{"formula": "tetragonal hafnium titanium oxide Hf3TiO8", "sg": "P4/mmm", "xc": "optB86b-vdW+U", "calculated smallest direct gap [eV]": 1.930}